First-principles data

Formula, Symmetry, Case, Theory, Remark, Result
c-boron nitride, -, "complex of a B monovacancy and a substitutional Be impurity at the B site (V_B–Be_B), in its lowest form at each charge", DD-r²SCAN, the pair may not be bound; not checked against measurements, "relaxation volume for q = -1, EF at the VBM 4.1 Å^3; relaxation volume of the defect with charge -1, electron chemical potential at the CBM 3.5 Å^3; biaxial strain coefficient of the defect formation energy ((001) plane, tensile positive), lowest value over all orientations, charge state -1, Fermi energy at the valence-band edge -174 meV/%; maximum dE_f/dε over defect orientations for biaxial tensile strain in the (001) plane, q = -1, EF at the VBM -142 meV/%; strain sensitivity of the defect formation energy under [110] uniaxial tensile stress, signed minimum over orientations (q = -1, Fermi level at VBM) -90 meV/%; formation energy change per unit tensile strain under [110] uniaxial stress, highest value over orientations, q = -1, EF at the valence band maximum -55 meV/%"
α-gallium mononitride, -, "complex of a substitutional Zn impurity at the Ga site and a substitutional Mn impurity at the Ga site (Zn_Ga–Mn_Ga), in its lowest form at each charge", r2SCAN, not checked against measurements, "relaxation volume for q = -1, EF at the VBM 2.8 Å^3; relaxation volume of the defect with charge -1, electron chemical potential at the CBM -2.9 Å^3; strain derivative of the defect formation energy, dE_f/dε, for biaxial tension in the (001) plane, q = -1, EF at the VBM -45 meV/%; strain sensitivity of the defect formation energy under [100] uniaxial tensile stress, signed minimum over orientations (q = -1, Fermi level at VBM) -35 meV/%; formation energy change per unit tensile strain under [100] uniaxial stress, highest value over orientations, q = -1, EF at the valence band maximum -5 meV/%"
niobium disilicide, P6222, complex of a Nb monovacancy and O at an interstitial site (V_Nb–O_i), r2SCAN, another form has nearly the same energy, point-defect relaxation volume from a 243-site supercell calculation 1.0 Å^3; shortest defect–Si distance 1.73 angstrom; offset of the O atom from the centre of the vacant lattice site 1.51 angstrom; Bader net charge of the oxygen atom forming the defect -1.66 e
α-aluminum(III) oxide, -, "complex of a substitutional Hf impurity at the Al site and a substitutional Hf impurity at the Al site (Hf_Al–Hf_Al), in its lowest form at each charge", HSE06, the spin is unsure; not checked against measurements, Ω_rel at q = 0 23.3 Å^3
zircon-type hafnium(IV) silicate, -, "complex of a substitutional Ti impurity at the Hf site and a substitutional La impurity at the Hf site (Ti_Hf–La_Hf), in its lowest form at each charge", HSEsol, not checked against measurements, "relaxation volume for q = +1, EF at the VBM 11.5 Å^3; relaxation volume of the defect with charge +1, electron chemical potential at the CBM 15.1 Å^3"
monoclinic ZrO2, P21/c, "Ca on Zr's site next to a vacancy of O, in its lowest form at each charge", DD-r²SCAN, not checked against measurements, "Ω_rel at q = 0 5.4 Å^3; formation energy sensitivity to equibiaxial tensile strain in the (001) plane for the defect with charge 0, ∂E_form/∂ε -79 meV/%; slope of defect formation energy vs. axial tensile strain, uniaxial stress in the [100] direction, q = 0 -38 meV/%"
rutile GeO2, P42/mnm, "Cl on O's site next to a vacancy of O, in the lowest form on its migration path", HSE06, the pair may not be bound; a rival form or path lies close; not checked against measurements, "relaxation volume for q = +3, EF at the VBM 16.4 Å^3; relaxation volume of the defect with charge +3, electron chemical potential at the CBM 41.8 Å^3"
monoclinic HfO2, P21/c, "Si on Hf's site next to Ti on Hf's site, in its lowest form at each charge", HSE06, not checked against measurements, "relaxation volume for q = -1, EF at the VBM -0.5 Å^3; relaxation volume of the defect with charge -1, electron chemical potential at the CBM -0.5 Å^3"
β-gallium sesquioxide, -, "complex of a substitutional N impurity at the O site and a substitutional Ca impurity at the Ga site (N_O–Ca_Ga), in its lowest form at each charge", DD-r²SCAN, not checked against measurements, "relaxation volume for q = +3, EF at the VBM 19.0 Å^3; relaxation volume of the defect with charge +3, electron chemical potential at the CBM 40.6 Å^3"
c-elemental silicon, -, "complex of Ni at an interstitial site and a substitutional S impurity (Ni_i–S_Si), in its lowest form at each charge", DD-r²SCAN, -, "Ω_rel at q = 0 3.1 Å^3; biaxial strain coefficient of the defect formation energy ((001) plane, tensile positive), lowest value over all orientations, charge state 0 -131 meV/%; biaxial strain coefficient of the defect formation energy ((001) plane, tensile positive), highest value over all orientations, charge state 0 29 meV/%; rate of change of the formation energy with uniaxial-stress tensile strain along [110], q = 0, lowest value over orientations -161 meV/%; dE_f/dε for uniaxial stress ∥ [110] (ε > 0 in tension, q = 0, max. over orientations) 38 meV/%"
Au, Fm-3m, Zr on Au's site, r2SCAN, the same calculation in PBEsol missed its lab check, "V_rel 3.6 Å^3; formation energy sensitivity to equibiaxial tensile strain in the (111) plane, ∂E_form/∂ε -19 meV/%; strain coefficient of the formation energy for uniaxial stress along [100], tension positive -2 meV/%"
cubic scandium sesquioxide, Ia-3, "Au at an interstitial site (Au_i), in the lowest form on its migration path", PBEsol, a rival form or path lies close; not checked against measurements, "relaxation volume for q = +1, EF at the VBM 14.3 Å^3; relaxation volume of the defect with charge +1, electron chemical potential at the CBM 15.3 Å^3"
rock-salt magnesium monoxide, -, "complex of a substitutional N impurity at the O site and a substitutional Al impurity at the Mg site (N_O–Al_Mg), in its lowest form at each charge", HSE06, not checked against measurements, "Ω_rel at q = 0 -1.1 Å^3; biaxial strain coefficient of the defect formation energy ((001) plane, tensile positive), lowest value over all orientations, charge state 0 8 meV/%; biaxial strain coefficient of the defect formation energy ((001) plane, tensile positive), highest value over all orientations, charge state 0 18 meV/%; rate of change of the formation energy with uniaxial-stress tensile strain along [110], q = 0, lowest value over orientations 4 meV/%; dE_f/dε for uniaxial stress ∥ [110] (ε > 0 in tension, q = 0, max. over orientations) 9 meV/%"
ZrSiO4, I41/amd, "interstitial Au, in the lowest form on its migration path", r2SCAN, a rival form or path lies close; not checked against measurements, "relaxation volume for q = -1, EF at the VBM 15.2 Å^3; relaxation volume of the defect with charge -1, electron chemical potential at the CBM 10.8 Å^3"
CoSi2, Fm-3m, "H migration by the interstitial mechanism, at the highest saddle for diffusion in three dimensions, H next to 2 Co and 2 Si", r2SCAN, "rough, from a coarse k-mesh", V_rel 3.3 Å^3
3C-carborundum, -, "complex of a Si monovacancy and a substitutional As impurity at the Si site (V_Si–As_Si), in the lowest form on its migration path", HSE06, a rival form or path lies close; not checked against measurements, Ω_rel at q = 0 -6.1 Å^3
bromellite (beryllium monoxide), -, "Ar at an interstitial site (Ar_i), in the lowest form on its migration path", HSE06, a rival form or path lies close; not checked against measurements, Ω_rel at q = 0 22.6 Å^3
calcium difluoride, Fm-3m, "Sn at an interstitial site (Sn_i), in the lowest form on its migration path", HSE06, depends on the cell's size; a rival form or path lies close; not checked against measurements, "relaxation volume for q = +2, EF at the VBM 31.0 Å^3; relaxation volume of the defect with charge +2, electron chemical potential at the CBM 55.3 Å^3"
germanium-I, -, "complex of a substitutional Sb impurity and a substitutional In impurity (Sb_Ge–In_Ge), in its lowest form at each charge", DD-r²SCAN, -, "Ω_rel at q = 0 22.4 Å^3; formation energy sensitivity to equibiaxial tensile strain in the (001) plane for the defect with charge 0, ∂E_form/∂ε -135 meV/%; rate of change of the formation energy with uniaxial-stress tensile strain along [110], q = 0, lowest value over orientations -70 meV/%; dE_f/dε for uniaxial stress ∥ [110] (ε > 0 in tension, q = 0, max. over orientations) -62 meV/%"
rutile SnO2, P42/mnm, "Ca on Sn's site, in its lowest form at each charge", DD-r²SCAN, not checked against measurements, Ω_rel at q = 0 12.6 Å^3
rhombohedral lanthanum aluminium oxide, R-3c, "complex of a substitutional N impurity at the O site and a substitutional Mg impurity at the Al site (N_O–Mg_Al), in its lowest form at each charge", HSE06, "rough, as the host's stress is far from linear; not checked against measurements", "relaxation volume for q = +3, EF at the VBM 18.5 Å^3; relaxation volume of the defect with charge +3, electron chemical potential at the CBM 14.1 Å^3"
titanium(IV) carbide, Fm-3m, "chlorine trapped by the carbon vacancy, Cl next to 6 Ti and 12 C", r2SCAN, "rough, from a coarse k-mesh", V_rel 9.6 Å^3
low quartz (silicon(IV) oxide), -, "complex of K at an interstitial site and a substitutional C impurity at the O site (K_i–C_O), in its lowest form at each charge", HSE06, not checked against measurements, "relaxation volume for q = -1, EF at the VBM 25.4 Å^3; relaxation volume of the defect with charge -1, electron chemical potential at the CBM 8.5 Å^3; strain derivative of the defect formation energy, dE_f/dε, for biaxial tension in the (001) plane, q = -1, EF at the VBM -104 meV/%; strain sensitivity of the defect formation energy under [100] uniaxial tensile stress, signed minimum over orientations (q = -1, Fermi level at VBM) -72 meV/%; formation energy change per unit tensile strain under [100] uniaxial stress, highest value over orientations, q = -1, EF at the valence band maximum -27 meV/%"
Ni3Si, Pm-3m, "I trapped at a vacancy of Ni, I next to 11 Ni and 1 Si, one Si atom moved from its own site to a site of Ni", r2SCAN, "rough, from a coarse k-mesh", V_rel 13.7 Å^3